Within r²SCAN, Σ5 (210)[001] symmetric tilt grain boundary of Cu3Au-type Al3Sc with substitutional Ta on Al sites (2.68 at/nm² of solute) is found to have a shortest Ta-Al distance of 2.75 Å, a shortest Ta-Sc distance of 2.98 Å and an expansion normal to the boundary, relative to the clean one of 0.09 Å.